Simulation summary

SrRuPb2O6 [P21/c], (001) surface, 12.4 Å film by r2SCAN -> N(E) within ~0.2 eV of EF 0.233 states/eV per atom, spin polarization P close to the Fermi level 72.17 %, highest spin moment of any atom 1.752 μB
orthorhombic Co3Ga2Ge2 [Immm], (100) face, d_slab = 5.8 Å by HSE06 -> N(E) within ~0.2 eV of EF 0.442 states/eV per atom
tetragonal Zr4AuGa [P4/mcc], (101) face, d_slab = 4.2 Å by r2SCAN -> N(E) within ~0.2 eV of EF 1.187 states/eV per atom
tetragonal Pd5Zn2Al [I4/mmm] by BEEF-vdW -> N(E) within ~0.2 eV of EF 0.285 states/eV per atom